DFT results

Compound, System, Method, Remark, "Core-level Rh 3d5/2 binding energy (from the Fermi level, calibrated to one measured line) [eV]", Core-level Rh 3d5/2 binding-energy shift (relative to the substrate's own line) [eV], Initial-state part of the Rh 3d5/2 shift (relative to the substrate's own line) [eV], Final-state (screening) part of the Rh 3d5/2 shift (relative to the substrate's own line) [eV]
bare Rh(111), "surface Rh atom (bonded to 9 Rh, and to Nb of the adsorbate; 0.1 Å below the adsorbate-free surface's top heavy atom) beside intact adsorbed NbCl5, coverage 1.01 per nm²", r2SCAN ΔSCF on r2SCAN+rVV10 geometries, "its lab check passed, but had no case like this; at best metastable, as a reacted form is lower", 307.07, -0.15, -0.42, 0.27